First-principles data

monoclinic ZrO2 in P2_1/c, interstitial oxygen paired with interstitial oxygen, charge +2, atom: Zr with 8 O at 2.08 to 2.35 Å, 2.2 Å from the defect; HSE06 ΔSCF on r²SCAN geometries (remark: such values missed their lab check, which had only other elements); Zr 3d core-level binding energy shift from the defect-free crystal: 0.67 eV